First-principles data

1. BaSr3F4Cl4 in I4mm: PBE+D3(BJ) effective mass of electrons 0.60 mₑ